HSE06 run on alpha-quartz silicon(IV) oxide, Sn dopant on a Si site neighboring a Ga dopant on a Si site, charge 0, spin 1/2, about C1 symmetry, nucleus: O with 1 Si at 1.59 Å and 1 Ga at 1.75 Å, 2.78 Å from the atom with the most spin finished: principal component of A(¹⁷O) with the smallest absolute value = 3.93 MHz, ¹⁷O HFC principal value Aii (second largest in magnitude) = 4.03 MHz, ¹⁷O HFC principal value Aii (greatest in magnitude) = -9.15 MHz, core correction A1c to the ¹⁷O Fermi-contact hyperfine coupling = 3.38 MHz
HSE06 run on HfZrO4 [Pc], Al on Zr's site next to W on Hf's site, polar orthorhombic phase, Hf and Zr in alternate (001) planes, charge -3, spin 1, about C1 symmetry, nucleus: O with 1 Hf at 2.03 Å, 1 Zr at 2.08 Å and 1 W at 2.10 Å, 2.1 Å from the atom with the most spin finished: principal component of A(¹⁷O) with the smallest absolute value = 0.36 MHz, ¹⁷O HFC principal value Aii (second largest in magnitude) = 1.27 MHz, ¹⁷O HFC principal value Aii (greatest in magnitude) = 8.01 MHz, core correction A1c to the ¹⁷O Fermi-contact hyperfine coupling = 1.45 MHz
HSE06 run on magnesium monoxide (MgO) [Fm-3m], Na dopant on a Mg site neighboring a N dopant on an O site, charge +1, spin 1/2, about Cs symmetry, nucleus: O with 6 Mg at 2.09 to 2.15 Å, 2.71 Å from the atom with the most spin, mean of 2 alike (remark: this charge is never the stable one) finished: principal component of A(¹⁷O) with the smallest absolute value = 0.33 MHz, ¹⁷O HFC principal value Aii (second largest in magnitude) = 0.44 MHz, ¹⁷O HFC principal value Aii (greatest in magnitude) = -13.2 MHz, core correction A1c to the ¹⁷O Fermi-contact hyperfine coupling = 3.53 MHz
HSE06 run on monoclinic hafnium(IV) oxide [P21/c], S dopant on an O site neighboring a Ca dopant on a Hf site, charge +1, spin 1/2, on the O site with 3 Hf at a mean 2.08 Å, about C1 symmetry, nucleus: O with 3 Hf at 2.04 to 2.13 Å, 2.62 Å from the atom with the most spin (remark: this charge is never the stable one) finished: principal component of A(¹⁷O) with the smallest absolute value = -5.54 MHz, ¹⁷O HFC principal value Aii (second largest in magnitude) = -5.63 MHz, ¹⁷O HFC principal value Aii (greatest in magnitude) = -22.8 MHz, core correction A1c to the ¹⁷O Fermi-contact hyperfine coupling = 4.39 MHz